DFT results

glassy InGaZnO$_4$, Ga atom (bonded to 4 O; 3.93 Å from the defect) at interstitial H (charge -1; as a hydroxyl; nearest metals Ga at 2.4 Å, Zn at 2.7 Å, In at 2.7 Å, Ga at 2.9 Å and Ga at 3.0 Å)
functional: r2SCAN
remark: not checked against measurements; a learned potential made the glass; metals trap two of the electrons, and in HSE06 such forms are almost never as stable as charge +1; includes a lasting rearrangement of the glass; without the cell's charged background, about 0.2 eV higher per unit of positive charge; with the core hole its sign may differ
initial-state gallium 1s core-electron binding energy minus its mean value in the film without defects: 0.32 eV
initial-state ΔBE(Ga 1s) vs. the same atom without the defect: 0.00 eV

glassy Ga$_2$O$_3$, Ga atom (bonded to 4 O; 3.96 Å from the defect) at an O vacancy holding one H (charge -1; as H on metal; the missing O was bonded to 3 Ga; nearest metals Ga at 1.6 Å, Ga at 1.9 Å, Ga at 2.4 Å, Ga at 3.2 Å and Ga at 3.5 Å)
functional: r2SCAN
remark: not checked against measurements; a learned potential made the glass; metals trap two of the electrons, and in HSE06 such forms are almost never as stable as charge +1; without the cell's charged background, about 0.2 eV higher per unit of positive charge; with the core hole its sign may differ
initial-state gallium 1s core-electron binding energy minus its mean value in the film without defects: -0.15 eV
initial-state ΔBE(Ga 1s) vs. the same atom without the defect: -0.01 eV